Task: estimate the r2SCAN meta-GGA result for Si substituting for Al at the Σ5 (310)[001] symmetric tilt grain boundary in L1_2-Al$_{3}$Sc (substitutional at an Al site 1.8 Å from the GB plane, one solute per 1.06 nm²) (remark: not checked against measurements).
Answer: E$_{seg}$ relative to a substitutional site in bulk Al$_{3}$Sc (negative if bound) -0.52 eV

Q: What does DFT (PBEsol) give for Cu substituting for Al at the coincidence interface of Al3Sc(111) with Ta-terminated WC-type TaN(0001) (one solute atom per 0.87 nm², matched at 1:4 surface cells, rotated by 0°, TaN strained by -1.6% and -1.6%) (remark: not checked against measurements; an idealized interface, with no sites tried inside the TaN)?
A: The solute segregation energy to the energetically preferred site from a substitutional site in bulk Al$_{3}$Sc (negative if bound) is 0.29 eV.

Q: What does r2SCAN meta-GGA give for S substituting for Al at the coincidence interface of Al3Sc(111) with N-terminated TiN(111) (substituting on the most open Al site, one solute atom per 0.87 nm², matched at 1:4 surface cells, rotated by 0°, TiN strained by -3.4% and -3.4%) (remark: not checked against measurements; an idealized interface, with no sites tried inside the TiN)?
A: The E$_{seg}$ relative to a substitutional site in bulk Al$_{3}$Sc (negative if bound) is -0.51 eV.